DFT results

* hexagonal Si2 W1 Zr1 (P$\bar{6}$m2, #187): PBE frequency of the lowest Γ-point optical mode (negative values denote imaginary frequencies) 141.9 cm-1
* trigonal Co1 Cu1 Pd1 Sn1 (P3m1, #156): PBEsol frequency of the lowest Γ-point optical mode (negative values denote imaginary frequencies) 116.5 cm-1
* monoclinic Ir2 Pd1 Si4 Ti1 (Pm, #6): PBEsol ρ 9.536 g/cm^3, ⟨d$_{NN}$⟩ 2.464 Å, cell parameter a 4.994 Å, cell length b 3.949 Å, cell length c 5.784 Å, interaxial angle β in the conventional cell 96.20 degrees
* SnSi (I212121): GFN1-xTB (tight binding) (remark: doubtful: it relaxed to a cell whose proportions differ from the given one's by over 8%) V/N 25.2 Å3/atom
* tetragonal Ge2 Pb1 Si1 (P$\bar{4}$m2, #115), +3% shear, axes [100] and [001]: PBE N(E) within ~0.2 eV of E$_F$ 0.090 states/eV per atom
* trigonal ordered In$_{0.75}$Ga$_{0.25}$Se (P3m1, #156): PBEsol+D3 bulk modulus 33 GPa
* ScYGaN3 (P3m1), on the lattice of ScInGaN3: SCAN calculated band gap 1.12 eV
* Hf5As5O2 (C2/m): SevenNet-0 (machine-learned potential) frequency of the lowest Γ-point optical mode (negative values denote imaginary frequencies) 30.16 cm-1